First-principles data

1. bare W(110) surface, surface W atom (bonded to H and 10 W; level with the adsorbate-free surface's top heavy atom; one of 2 alike) beside reacted trisilylamine (split into H8NSi3 (on W) and H (on W)), coverage 0.88 per nm²: r²SCAN ΔSCF on r²SCAN+rVV10 geometries (remark: its lab check passed, but had no case like this; other products may be lower) E_B(W 4f7/2) (E_F = 0, calibrated to one experimental line) 31.21 eV, W 4f7/2 binding energy shift relative to the substrate peak -0.18 eV, initial-state W 4f7/2 chemical shift referenced to the substrate signal -0.03 eV, final-state term of ΔE_B(W 4f7/2) relative to the substrate peak -0.15 eV
2. bare Ru(0001) surface, W atom (bonded to 6 C, and to 2 Ru of the surface) of intact adsorbed W(CO)6, coverage 0.99 per nm²: PBEsol ΔSCF on r²SCAN+rVV10 geometries (remark: its lab check passed, but had no case like this; its calibration, in a metal, may not carry over; at best metastable, as a reacted form is lower; less sure for a transition metal in a compound) E_B(W 4f7/2) (E_F = 0, calibrated to one experimental line) 31.31 eV
3. monoclinic HfO2(010) between W(110) electrodes, W atom (bonded to 10 W at 2.58 to 3.17 Å and 1 Hf at 2.92 Å; in the electrode's outer plane) in a stack: r²SCAN ΔSCF (remark: atoms' shifts narrowly missed their lab check; one small model of the interface) E_B(W 4f7/2) relative to E_F, calibrated to one measured peak 30.38 eV, W 4f BE shift vs. the electrode-interior average -0.65 eV
4. orthorhombic Hf0.5Zr0.5O2 between W(001) electrodes, W atom (bonded to 1 O at 2.25 Å, 8 W at 2.60 to 3.35 Å and 1 Hf at 3.37 Å; in the electrode's outer plane that the polarization points towards) in a stack: LAK ΔSCF on r²SCAN geometries (remark: atoms' shifts narrowly missed their lab check; one small model of the interface) E_B(W 4f7/2) relative to E_F, calibrated to one measured peak 30.70 eV, W 4f BE shift vs. the electrode-interior average -0.31 eV
5. W(110)/a-Al2O3/W(110) stack with 6.2 extra O atoms per nm², W atom (bonded to 2 O at 2.02 to 2.20 Å and 7 W at 2.61 to 3.27 Å; in the electrode's outer plane) in a stack: PBEsol ΔSCF on r²SCAN geometries (remark: atoms' shifts narrowly missed their lab check; one small model of the interface; the stack has a lower, rebuilt form) E_B(W 4f7/2) relative to E_F, calibrated to one measured peak 31.50 eV, W 4f BE shift vs. the electrode-interior average 0.34 eV, initial-state (IS) term of the W 4f core-level shift (CLS) with the mean line inside the electrode set to zero 0.41 eV, core-hole screening contribution to the W 4f binding energy shift from the average line position inside the electrode -0.07 eV